{"formula": "glassy InGaZnO4", "case": "O atom (bonded to 2 Ga and 1 Zn; 1.91 Å from the defect) at interstitial H (charge +1; as a hydroxyl; nearest metals In at 2.6 Å, Ga at 2.7 Å, Zn at 2.7 Å, Zn at 2.8 Å and Ga at 3.0 Å)", "xc": "HSE06 on r2SCAN geometries", "remark": "such values missed their lab check; a learned potential made the glass", "oxygen-17 quadrupolar coupling C_Q [MHz]": 4.43}